r²SCAN+rVV10 run on ordered Ba0.625Sr0.375CaSi (Pm) finished: density = 3.27 g/cm³, energy above competing phases = 5 meV/atom, cohesive energy = 3.60 eV/atom
r²SCAN+rVV10 run on Cs6BSb3 (P21/m) finished: density = 4.84 g/cm³, energy above competing phases = 146 meV/atom, cohesive energy = 2.34 eV/atom
r²SCAN+rVV10 run on Na2HfTe3 (C2/c) finished: density = 5.75 g/cm³, energy above competing phases = -49 meV/atom, cohesive energy = 3.84 eV/atom
r2SCAN meta-GGA run on W6GeSi (P4mm) finished: density = 16.39 g/cm³, energy above competing phases = 35 meV/atom, cohesive energy = 7.07 eV/atom, states at Fermi level = 0.20 per eV per atom
r2SCAN meta-GGA run on CsDyZnSe3 (Cmcm) finished: density = 5.44 g/cm³, energy above competing phases = -34 meV/atom [observed: density = 5.59 g/cm³ (orthorhombic, 153 K, X-ray density from lattice parameters)]
r2SCAN meta-GGA run on MoCoNi2 (Pmmn) finished: density = 9.74 g/cm³, energy above competing phases = 35 meV/atom, cohesive energy = 4.92 eV/atom, states at Fermi level = 0.75 per eV per atom
r2SCAN meta-GGA run on NaBa2AlO4 (P213) finished: density = 4.68 g/cm³, energy above competing phases = 39 meV/atom, cohesive energy = 5.27 eV/atom
r2SCAN meta-GGA run on Ni7Te4 (Immm) finished: density = 8.25 g/cm³, energy above competing phases = 180 meV/atom, cohesive energy = 3.75 eV/atom, states at Fermi level = 0.78 per eV per atom
r²SCAN+rVV10 run on Sr3Cl2F4 (I4/mmm) finished: density = 4.14 g/cm³, energy above competing phases = 2 meV/atom, cohesive energy = 5.22 eV/atom
rev-vdW-DF2 run on AgBr (Cmcm) finished: density = 6.85 g/cm³, energy above competing phases = 35 meV/atom [observed: AgBr (bromargyrite, rock salt, Fm-3m): density = 6.4772 g/cm³ (299 K, X-ray diffraction)]
r2SCAN meta-GGA run on SmPaO4 (I41/amd) finished: density = 9.25 g/cm³, energy above competing phases = 12 meV/atom
r2SCAN meta-GGA run on ordered AgTa0.5Nb0.5O3 (C2/m) finished: density = 6.82 g/cm³, energy above competing phases = -3 meV/atom, cohesive energy = 5.88 eV/atom
r2SCAN meta-GGA run on BaLaCu4 (P6/mmm) finished: density = 6.50 g/cm³, energy above competing phases = 30 meV/atom, cohesive energy = 3.68 eV/atom, states at Fermi level = 0.63 per eV per atom
r²SCAN+rVV10 run on NH4Mo3S6·NH3 (P1) finished: density = 3.58 g/cm³, energy above competing phases = 21 meV/atom, cohesive energy = 4.10 eV/atom
r2SCAN meta-GGA run on La3DyNi4 (P3m1) finished: density = 6.72 g/cm³, energy above competing phases = 54 meV/atom, states at Fermi level = 1.05 per eV per atom
r2SCAN meta-GGA run on NaSr23B8N24 (P4/mmm) finished: density = 4.18 g/cm³, energy above competing phases = 27 meV/atom, cohesive energy = 4.76 eV/atom, states at Fermi level = 0.09 per eV per atom